Calculations on HfZrSe₄(100) surface (I4̄m2) (5.3 Å thick film) with PBEsol yield a nearest-neighbor distance averaged over all atoms of 2.528 Å, a film thickness (nucleus to nucleus) of 3.378 Å and a minimum nearest-neighbour distance of 2.471 Å.